DFT results

* gas-phase electron-impact dissociative ionization WCl(NH2) + e⁻ → NH2⁺ + WCl + 2e⁻: PBE0-D3(BJ)//ωB97X-D3(BJ) (remark: not checked against measurements; a ground state's spin is unsure) thermochemical threshold at 0 K 15.21 eV
* gas-phase dissociative electron attachment e⁻ + ZrCpH3 → ZrCpH2 + H⁻: PBE0-D3(BJ)//ωB97X-D3(BJ) (remark: not checked against measurements) thermochemical threshold at 0 K 2.39 eV